At the r2SCAN level, the Y_Al–N_i complex in AlN (charge +2, C1 symmetry, local vibrational mode: the only one, mainly a stretch of N-N) shows a harmonic vibrational frequency of 1760 cm-1, a harmonic wavenumber after ¹⁴N → ¹⁵N isotopic substitution at the defect N atom of 1729 cm-1 and an ω_harm (¹⁴N → ¹⁵N at an N 1.20 Å from the defect N) of 1733 cm-1.
According to PBEsol at r2SCAN's lattice, the V_Al–H_i complex in θ-Al2O3 in C2/m, no. 12 (charge -1, Cs symmetry, local vibrational mode: the only one, mainly a stretch of O-H) has a harmonic vibrational frequency of 3451 cm-1.
According to r2SCAN+rVV10, the band of the bend of CH bonded to two C and Hf (mixed with the bend of OH bonded to two Hf; the 6th highest in wavenumber of 6 such; 7 modes per cell) at the reacting site after the step O-H* + HfCp2Cl2 → O-Hf(C5H5)2Cl* + HCl on hydroxylated m-HfO2(-111) (2.3 terminal OH and 2.3 μ-OH per nm²) (1.3 nm² per periodic cell) (remark: such values missed their lab check in r2SCAN+rVV10; the product may have lower forms) has an intensity-weighted harmonic frequency ΣI_iω_i/ΣI_i of 822 cm-1 and a harmonic frequency of the deuterated isotopologue (D replacing H) of 628 cm-1.
According to rev-vdW-DF2, the band of the antisymmetric stretch of H bonded to Mo and Si (mixed with the symmetric stretch of H bonded to Mo and Si; one mode per cell) at the reacting site after the step SiH3* → SiH2* + H* (earlier: SiH4 dissociates at its bond to H) on bare (110)-oriented Mo (1.1 nm² per periodic cell) (remark: such values missed their lab check in r2SCAN+rVV10; the product may have lower forms) has a harmonic frequency of 1027 cm-1.
According to r2SCAN+rVV10, the band of the Si-O stretch of OH bonded to Si (mixed with the bend of OH bonded to Si; the lower in wavenumber of 2 such; one mode per cell) at the reacting site after the step Hf-O-H* + SiH3(NiPr2) → Hf-O-SiH3* + HNiPr2 (earlier: HfCl4 binds at O-H and loses Cl as HCl, then H2O replaces the grafted group's Cl with OH, releasing HCl (three times)) on α-cristobalite SiO2(101) surface with 4.9 single silanol groups per nm² (1.6 nm² per periodic cell) (remark: such values missed their lab check in r2SCAN+rVV10; the product may have lower forms) has a harmonic frequency of 924 cm-1.
At the PBEsol level, the band of the Ge-S stretch of SH bonded to Ge and Hf (one mode per cell) at the reacting site after the step S-H* + HfCl4 → S-HfCl3* + HCl on SH/H-terminated Ge(100)-(2×1) (one of each per dimer, all SH on the same side of the dimer row) (1.3 nm² per periodic cell) (remark: the product may have lower forms) shows a harmonic frequency of 306 cm-1.
At the r2SCAN+rVV10 level, the band of the antisymmetric N-C stretch of CH3 bonded to N (mixed with the rock of CH3 bonded to N; 3 modes per cell) at the reacting site after the step C-H* + Hf(NMe2)4 → C-Hf(NMe2)3* + HNMe2 on H-passivated diamond(111) with a single H on each top-layer C (0.9 nm² per periodic cell) (remark: the product may have lower forms) shows an intensity-weighted harmonic frequency ΣI_iω_i/ΣI_i of 1159 cm-1 and a harmonic frequency of the deuterated isotopologue (D replacing H) of 1155 cm-1.
According to r2SCAN, C on P's site next to Si on In's site in zinc-blende InP in F-43m (charge 0, C3v symmetry, local vibrational mode: the 3rd highest of 6 found about its light atoms, 2-fold degenerate) (remark: further local modes may be missing) has a harmonic vibrational frequency of 362 cm-1, a vibrational wavenumber in the harmonic approximation using a cell with 64 sites and a single k point of 365 cm-1, a harmonic frequency with ¹³C substituted for ¹²C at the defect C atom of 362 cm-1 and a harmonic vibrational frequency with silicon-30 substituted for the defect's silicon-28 atom of 356 cm-1.
At the r2SCAN level, Cl on Te's site next to P on Te's site in zinc-blende CdTe in F-43m (charge 0, Cs symmetry, local vibrational mode: the highest of 4, mainly a stretch of Cd-P) shows a harmonic vibrational frequency of 327 cm-1 and a vibrational wavenumber in the harmonic approximation using a cell with 64 sites and a single k point of 328 cm-1.
According to r2SCAN+rVV10, the band of the symmetric C-H stretch of CH3 bonded to N (6 modes per cell) at the reacting site after the step O-H* + Hf(NMe2)4 → O-Hf(NMe2)3* + HNMe2 on 4H-SiC(0001):OH (1 OH per top Si) (1.0 nm² per periodic cell) (remark: an idealized termination; the product may have lower forms) has an intensity-weighted harmonic frequency ΣI_iω_i/ΣI_i of 2933 cm-1, an anharmonic vibrational frequency in the Morse approximation of 2804 cm-1 and a harmonic frequency of the deuterated isotopologue (D replacing H) of 2107 cm-1.
At the PBEsol level, the band of the bend of CH bonded to two C and Pt (mixed with the C-C stretch of CH bonded to two C and Pt; the 3rd highest in wavenumber of 7 such; 2 modes per cell) at the reacting site after the step Pt(MeCp)Me3 → Pt(MeCp)Me2* + Me* on (2×2)-O/Ru(0001), 0.25 ML in hcp hollow sites (1.0 nm² per periodic cell) (remark: such values missed their lab check in r2SCAN+rVV10; the product may have lower forms) shows an intensity-weighted harmonic frequency ΣI_iω_i/ΣI_i of 1030 cm-1.
At the PBEsol at r2SCAN's lattice level, the Al_Ga–Be_i complex in GaN (charge +2, Cs symmetry, local vibrational mode: the 3rd highest of 10 found about its light atoms) (remark: further local modes may be missing) shows a harmonic vibrational frequency of 763 cm-1.
According to PBEsol, the band of the C-H stretch of CH bonded to two C and Rh (the higher in wavenumber of 2 such; 4 modes per cell) at the reacting site before the step C5H5* + H* → CpH (earlier: CpH dissociates at a bond to H) on bare (111)-oriented Rh (1.0 nm² per periodic cell) (remark: such values missed their lab check in r2SCAN+rVV10) has an intensity-weighted harmonic frequency ΣI_iω_i/ΣI_i of 3095 cm-1.
According to HSE06 at r2SCAN's lattice, the Zr_La–H_i complex in A-La2O3 (charge +2, C1 symmetry, local vibrational mode: the highest of 3 found about its light atoms, mainly a stretch of O-H) (remark: the structure may be metastable in r2SCAN; further local modes may be missing; rough, as the stretch pulls hard on its neighbours) has a harmonic vibrational frequency of 3247 cm-1.
At the HSE06 at r2SCAN's lattice level, the Be_Ga–O_As complex in GaAs (charge 0, C3v symmetry, local vibrational mode: the 3rd highest of 3, shared by the defect's O and Be) shows a vibrational wavenumber in the harmonic approximation using a cell with 64 sites and a single k point of 318 cm-1.
At the r2SCAN+rVV10 level, the band of the antisymmetric Sn-H stretch of SnH2 bonded to Ge (one mode per cell) at the reacting site after the step SnH4(g) → SnH3* + H* (at neighbouring atoms of two dimers in one row (bare Si and bare Ge)) on adsorbate-free Si(001)-(2x1) (2.4 nm² per periodic cell) (remark: the product may have lower forms) shows a harmonic frequency of 1898 cm-1, an anharmonic vibrational frequency in the Morse approximation of 1832 cm-1 and a harmonic frequency of the deuterated isotopologue (D replacing H) of 1349 cm-1.
At the PBEsol level, the band of the Al-O stretch of O bonded to Al and two Zn (one mode per cell) at the reacting site after the step O-H* + O-AlCl2* → (O)2AlCl* + HCl (earlier: AlCl3 monomer binds at O-H and loses Cl as HCl) on amorphous InGaZnO4 surface carrying 6.9 × 10¹⁴ OH/cm² (1.2 nm² per periodic cell) (remark: such values missed their lab check in r2SCAN+rVV10; one small patch, and a learned potential made the glass; other bonds also changed, which the equation doesn't show; the product may have lower forms) shows a harmonic frequency of 798 cm-1.
At the r2SCAN+rVV10 level, the band of the rock of NH2 bonded to Si (mixed with the Si-N stretch of NH2 bonded to Si; one mode per cell) at the reacting site after the step N-MoCl4* + NH3 → N-MoCl3(NH2)* + HCl (earlier: MoCl5 binds at N-H and loses Cl as HCl; one surface proton had also moved) on β-Si3N4(0001) surface terminated with 6.0 NH2 and 6.0 NH per nm² (1.5 nm² per periodic cell) (remark: such values missed their lab check in r2SCAN+rVV10; the product may have lower forms) shows a harmonic frequency of 891 cm-1.
At the PBEsol at r2SCAN's lattice level, the F_O–Ti_Hf complex in hafnon (HfSiO4) (charge -1, Cs symmetry, local vibrational mode: the only one, mainly a stretch of Si-F, in a phonon gap) (remark: its lab check passed, but had no case like this) shows a harmonic vibrational frequency of 736 cm-1.
At the HSE06 level, the C_S–Ti_Mo complex in 2H-MoS2 in P63/mmc, no. 194 (2H polytype, at the measured lattice, charge 0, Cs symmetry, local vibrational mode: the highest of 3) shows a harmonic vibrational frequency of 675 cm-1.
At the HSE06 at r2SCAN's lattice level, a vacancy of Sb next to interstitial H in zinc-blende GaSb in F-43m (charge 0, Cs symmetry, local vibrational mode: the highest of 3, mainly a stretch of Ga-H) shows a vibrational wavenumber in the harmonic approximation using a cell with 64 sites and a single k point of 1818 cm-1.
At the PBEsol at r2SCAN's lattice level, the C_O–Si_Ga complex in β-Ga2O3 in C2/m, no. 12 (charge 0, at a 3-fold site of O and a 4-fold site of Ga, C1 symmetry, local vibrational mode: the highest of 4, shared by the defect's C and Si) (remark: its lab check passed, but had no case like this) shows a harmonic vibrational frequency of 973 cm-1.
According to r2SCAN+rVV10, the band of the bend of CH bonded to two C and Cu (mixed with the bend of CH bonded to two C; the 2nd highest in wavenumber of 8 such; one mode per cell) at the reacting site after the step RuCp2 → Ru(C5H5)* + C5H5* on bare (111)-oriented Cu (0.9 nm² per periodic cell) (remark: such values missed their lab check in r2SCAN+rVV10; the product may have lower forms) has a harmonic frequency of 1257 cm-1 and a harmonic frequency of the deuterated isotopologue (D replacing H) of 984 cm-1.
According to RPBE at r2SCAN's lattice, the point defect H_i in cubic Sc2O3 (charge -1, C3 symmetry, local vibrational mode: the highest of 2, 2-fold degenerate) has a vibrational wavenumber in the harmonic approximation using a cell with 80 sites and a single k point of 1245 cm-1.